First-principles data

HfO2 in Pca2_1, Si substituting for Hf adjacent to an O monovacancy, charge +1, spin 1/2, on the O site with 4 Hf at a mean 2.18 Å, about C1 symmetry, nucleus: O with 3 Hf at 2.04 to 2.14 Å, 5.08 Å from the atom with the most spin by HSE (remark: the electron may be partly the host's own) → l = 1 component of the spin population in the atom's PAW sphere 0.007 electrons
ordered Hf0.5Zr0.5O2 in Pc, Si substituting for Hf adjacent to an O self-interstitial, polar orthorhombic phase, Hf and Zr in alternate (001) planes, charge +1, spin 1/2, about C1 symmetry, nucleus: O with 1 O at 1.31 Å, 1 Hf at 2.28 Å and 1 Zr at 2.31 Å, 1.31 Å from the atom with the most spin by HSE (remark: this charge is never the stable one) → l = 1 component of the spin population in the atom's PAW sphere 0.258 electrons
α-Al2O3 in R-3c, Zn substituting for Al adjacent to Zn substituting for Al, charge -1, spin 1/2, about C1 symmetry, nucleus: O with 3 Al at 1.82 to 1.93 Å and 1 Zn at 1.92 Å, 3.91 Å from the atom with the most spin by HSE (remark: HSE06, which gave the structure, may spread the hole too far) → l = 1 component of the spin population in the atom's PAW sphere 0.039 electrons
α-quartz SiO2 in P3221, P on Si's site next to S on O's site, charge 0, spin 1/2, about C1 symmetry, nucleus: O with 1 P at 1.63 Å and 1 Si at 1.64 Å, 1.63 Å from the atom with the most spin by HSE (remark: this charge is never the stable one) → l = 1 component of the spin population in the atom's PAW sphere 0.114 electrons
tetragonal GeO2, Ga substituting for Ge adjacent to Si substituting for Ge, charge +1, spin 1, about Cs symmetry, nucleus: O with 2 Ge at 1.86 to 1.87 Å and 1 Ga at 1.93 Å, 2.7 Å from the atom with the most spin, mean of 2 alike by HSE → l = 1 component of the spin population in the atom's PAW sphere 0.027 electrons
monoclinic ZrO2 in P2_1/c, Rh substituting for Zr, charge +2, spin 3/2, about C1 symmetry, nucleus: O with 1 Rh at 1.91 Å and 2 Zr at 2.11 to 2.19 Å, 1.91 Å from the atom with the most spin, mean of 2 alike by HSE (remark: a lower, rearranged state exists) → l = 1 component of the spin population in the atom's PAW sphere 0.081 electrons
wurtzite GaN, As substituting for N adjacent to Mg substituting for Ga, charge 0, spin 1/2, about C3v symmetry, nucleus: N with 4 Ga at 1.94 to 1.96 Å, 3.32 Å from the atom with the most spin, mean of 3 alike by HSE → l = 1 component of the spin population in the atom's PAW sphere 0.032 electrons
MgO in Fm-3m, Ga on Mg's site next to Sc on Mg's site, charge -1, spin 1/2, about C2v symmetry, nucleus: O with 5 Mg at 2.04 to 2.15 Å and 1 Ga at 2.19 Å, 4.54 Å from the atom with the most spin, mean of 2 alike by HSE → l = 1 component of the spin population in the atom's PAW sphere -0.005 electrons
wurtzite AlN in P63mc, Li on Al's site next to Sc on Al's site, charge +1, spin 3/2, about Cs symmetry, nucleus: N with 3 Al at 1.89 to 1.92 Å and 1 Li at 2.07 Å, 3.53 Å from the atom with the most spin, mean of 2 alike by HSE → l = 1 component of the spin population in the atom's PAW sphere 0.479 electrons